1. Ca2Br3F in Pn-3m: r2SCAN meta-GGA (remark: doubtful: the cell and its end members may not have kept one structure) energy of mixing from CaF2 and CaBr2 in the Fm-3m structure 241.8 meV/atom